Computed values

formula	system	theory	remark	result
α-cristobalite SiO₂(101) with 4.9 single Si-OH groups per nm²	reaction O-SiH(NMe2)2* → O-SiH2(NMe2)* + MeN=CH2 (β-hydride elimination; following O-H* + SiH(NMe2)3 → O-SiH(NMe2)2* + HNMe2; the grafted Si is bonded to one O of the surface), 1.63 nm² surface cell	RPBE//r2SCAN+rVV10	not checked against measurements; a lower path may exist	activation barrier 2.89 eV; barrier for the back reaction of the adsorbed products 1.63 eV
H-covered Si(001)-2×1, with its top three layers of Ge	reaction H* + H* → H2(g) (recombinative desorption) at neighbouring atoms of two dimers in one row (Ge-H and Ge-H), 2.36 nm² surface cell	HSE06-D3(BJ)//r2SCAN+rVV10	r2SCAN+rVV10 missed its lab check on barriers; no saddle was found	activation barrier 1.72 eV
Si₃N₄(0001) (beta phase) with surface concentrations of 6.0 × 10¹⁴ F/cm² and 6.0 × 10¹⁴ NH/cm²	ligand transfer F* + SiCl4 → Cl* + SiFCl3, which hands Cl to a top Si atom (originally bonded to 3 N and 1 F), 1.50 nm² surface cell	ωB97M-V//r2SCAN+rVV10	r2SCAN+rVV10 missed its lab check on barriers	ΔE‡ relative to the adsorbed state 2.38 eV; transition-state energy relative to the separated reactants 1.97 eV; E_TS − E_products(ads) 2.34 eV; maximum energy climb along the path through desorption, from any state to a later one 2.38 eV
GaN(0001) surface with spectator H adatoms away from the reaction site	reaction GaCl(g) + NH2* → NH(GaHCl)* (insertion in a surface bond) at a surface Ga atom, H coverage of 3/4 monolayer, adjacent Ga-H group, surface supercell of 1.05 nm²	RPBE//r2SCAN+rVV10	not checked against measurements; the surface rearranged as it relaxed	transition-state energy relative to the adsorbed state 2.87 eV; transition-state energy relative to the separated reactants 1.69 eV; reverse reaction barrier 1.67 eV
F-terminated Si(100)-(2×1), one F per dimer atom	etch step (*Si)2SiF2 + HF(g) → (*Si)SiF3 + *SiH (HF breaking the Si-Si back bond; once the site has reacted with 1 F2), 1.18 nm² surface cell	ωB97M-V//r2SCAN+rVV10	r2SCAN+rVV10 missed its lab check on barriers	ΔE‡ relative to the adsorbed state 1.64 eV; transition-state energy relative to the separated reactants 1.29 eV; E_a,rev 2.64 eV; effective activation energy E_a,eff (largest uphill climb from any state to a later one) 1.64 eV
W(110) with 3.5 F per nm² on its terrace	etch step *WO2 + *F → WO2F(g) (the W is an adatom, and takes F from the terrace), 1.13 nm² cell	r2SCAN+rVV10	not checked against measurements; a higher saddle may lie on the way	activation barrier 0.99 eV; E_TS − E_products(ads) 1.17 eV
pristine TiN(100)	reaction [C2H3O2]* + Ru(PhEt)(Et-chd) → [C2H3O2]Ru(PhEt)* + Et-chd (Ru(PhEt)(Et-chd) = (1-ethyl-1,4-cyclohexadiene)(ethylbenzene)ruthenium) at a full inhibitor layer of acetic acid (bound by AcOH → C2H3O2* + ½ H2; 5.6 per nm²), 1.78 nm² supercell	rev-vdW-DF2//r2SCAN+rVV10	not checked against measurements; from a constrained structure, not a true saddle; its electronic state is in doubt	ΔE‡ (from the adsorbed state) 5.32 eV
porous organosilicate glass (SiCOH) with two methyl groups to three Si (modelled as Si27C18O45H54)	reaction Si-O + NH3 → Si-NH2 + H-O of one molecule with one Si-O bond, at the bond with the lowest transition state found	r2SCAN+rVV10	barely checked against measurements; the glass is a bond-switching model; probably about 0.2 eV too low, to judge by coupled cluster on molecules	activation energy relative to the molecule's lowest-energy state next to the bond 1.10 eV
aminated monoclinic HfO2(001), with 3.8 bridging NH2 and 3.8 bridging OH per nm²	reaction N-H* + SiMe3(NMe2) → N-SiMe3* + HNMe2 (first ligand exchange), 1.06 nm² surface cell	RPBE//r2SCAN+rVV10	r2SCAN+rVV10 missed its lab check on barriers	transition-state energy relative to the adsorbed state 1.95 eV; transition-state energy relative to the separated reactants 2.32 eV; barrier for the back reaction of the adsorbed products 1.69 eV; overall barrier height, largest energy difference between any state and a later, higher one, counting desorption 2.32 eV
clean Si(001)-2×1	reaction SiH2Cl2(g) → SiHCl2* + H* (dissociative adsorption; SiHCl2 goes to the C atom and H to the Si atom) at the two atoms of one dimer (bare Si and bare C), 2.36 nm² cell	rev-vdW-DF2//r2SCAN+rVV10	r2SCAN+rVV10 missed its lab check on barriers	transition-state energy relative to the adsorbed state 0.30 eV; transition-state energy relative to the separated reactants -0.22 eV; reverse reaction barrier 2.21 eV; maximum uphill energy along the reaction pathway, from any state to any later one 0.30 eV
OH-terminated amorphous TiO₂ (4.1 groups/nm²) bearing O-Ru(PhEt)(Et-chd·H)* formed from Ru(PhEt)(Et-chd) and O-H*	reaction Ru(PhEt)(Et-chd·H)* + H2 → RuH(PhEt)* + Et-chd·H2, 1.46 nm² supercell	rev-vdW-DF2//r2SCAN+rVV10	not checked against measurements; a higher saddle may lie on the way; a lower path may exist; one patch of a glass that a learned potential made; the precursor's own reaction is doubtful; the saddle may be that of another motion	ΔE‡ (from the adsorbed state) 1.30 eV; transition-state energy relative to the separated reactants 1.21 eV
Cu2O(100) with 5.6 bridging OH per nm² (a model of copper's native oxide), carrying the product of O-H* + Ru(PhEt)(Et-chd) → O-Ru(PhEt)(Et-chd·H)*	reaction Ru(PhEt)(Et-chd·H)* + H2 → RuH(PhEt)* + Et-chd·H2, 1.43 nm² supercell	r2SCAN+rVV10	not checked against measurements; a lower path may exist; a spin crossing wasn't calculated; an unconfirmed saddle; its electronic state is in doubt; the path was followed in a higher electronic state; the saddle may be that of another motion	ΔE‡ (from the adsorbed state) 0.89 eV; transition-state energy relative to the separated reactants 0.78 eV
Ga₂O₃ in the amorphous state	reaction Ga-O + H2O → Ga-OH + H-O of one molecule with one Ga-O bond, bond selected as typical, Ga–O distance 1.84 Å, first shell of 5 O for the attacked Ga and 3 Ga for the leaving O, Ga–O–Ga angles involving the bond 99°, 129°	rev-vdW-DF2 on r2SCAN+rVV10 geometries	barely checked against measurements; a learned potential made the glass; other bonds change too; probably about 0.2 eV too low, to judge by coupled cluster on molecules; the search is unsure in glasses with a metal; includes the molecule's move from another atom, where it may react more easily; the attacked bond doesn't fully break	activation energy relative to the molecule's lowest-energy state next to the bond 1.90 eV
F-covered Mo(110) (8.0 F atoms per nm² on the terrace)	etch step *MoOF + *F → MoOF2(g) (the Mo is an adatom, and takes F from the terrace), 1.12 nm² surface cell	RPBE//r2SCAN+rVV10	not checked against measurements; a lower path may exist; other bonds change too	activation barrier 0.75 eV; E_TS − E_products(ads) 0.43 eV
fluorinated α-Al2O3(0001), with 15.3 F per nm²	ligand transfer F* + BCl3 → Cl* + BFCl2, which hands Cl to a top Al atom (originally bonded to 3 O and 3 F; already with 2 Cl in place of as many F), 1.37 nm² cell	r2SCAN+rVV10	this method missed its lab check on barriers; a lower path may exist; a surface atom is also pulled from its site	ΔE‡ relative to the adsorbed state 2.07 eV; transition-state energy relative to the separated reactants 1.74 eV; E_TS − E_products(ads) 0.54 eV; maximum energy climb along the path through desorption, from any state to a later one 2.07 eV
hydroxylated monoclinic ZrO2(-111), with 4.5 bridging OH per nm²	reaction O-H* + Zr(NMe2)4 → O-Zr(NMe2)3* + HNMe2 (first ligand exchange), 1.33 nm² cell	rev-vdW-DF2//r2SCAN+rVV10	r2SCAN+rVV10 missed its lab check on barriers; a higher saddle may lie on the way; a lower path may exist	transition-state energy relative to the adsorbed state 0.39 eV; transition-state energy relative to the separated reactants -2.05 eV; barrier for the back reaction of the adsorbed products 0.74 eV; overall barrier height, largest energy difference between any state and a later, higher one, counting desorption 0.59 eV